Calculated properties

Task: estimate the rev-vdW-DF2 result for Al(dmap)Cl2 adsorbed on Al-terminated θ-CuAl2(001) (dmap: 1-dimethylamino-2-propoxide).
Answer: Al-N bond length of the adsorbed species 2.08 Å, C-N bond length of the adsorbed species 1.49 Å and longest Al-Cl bond length in the adsorbate 2.56 Å

Task: estimate the rev-vdW-DF2 result for Al(Me-AMD)(C2H5)2 adsorbed on Al/Ir-terminated IrAl(110) (Me-amd: N,N'-dimethylacetamidinate).
Answer: Al-N bond length of the adsorbed species 2.04 Å and longest C-N bond length in the adsorbate 1.48 Å

Task: estimate the rev-vdW-DF2 result for Al(N(CH3)2)(C2H5)2 adsorbed on Al-terminated Al3Ta(110) (remark: some starts fell apart, so it may be short-lived).
Answer: Al-N bond length of the adsorbed species 2.00 Å and longest C-N bond length in the adsorbate 1.48 Å

Task: estimate the rev-vdW-DF2 result for Al(CH2CHCH2)(N(CH3)2) adsorbed on Al/Rh-terminated RhAl(110).
Answer: Al-N bond length of the adsorbed species 1.94 Å and C-N bond length of the adsorbed species 1.48 Å